[r2SCAN+SOC] SnPt2Rh [P4/mmm]: calculated bandgap = 0.00 eV
[r2SCAN] BaB2HfO6 [R-3] (remark: doubtful: two programs disagree under PBEsol): hole effective mass (harmonic mean over directions) = 3.357 m₀